Simulation summary

| compound | symmetry | method | result |
|---|---|---|---|
| LiKS | P4/nmm | r2SCAN meta-GGA | ratio of largest to smallest principal lattice thermal conductivity at 300 K from the phonon Boltzmann equation at the r²SCAN level 1.67; minimum principal component of κ_ph(300 K) from the BTE at the r²SCAN level 2.31 W/m-K; average phonon broadening relative to mode frequency at 300 K from the BTE with the r2SCAN functional 3.2 %; lattice thermal conductivity along the most conductive direction at 300 K (BTE, r2SCAN) 3.85 W/m-K; mean free path above which phonons carry half of the heat at 300 K (Boltzmann transport, r²SCAN) 15.2 nm; mean κ_lat at 300 K with no phonon–isotope scattering (r2SCAN phonon BTE) 3.38 W/m-K |
| BiSr₂Br | R-3m | r²SCAN+rVV10 | ΔH_f -1.59 eV per atom |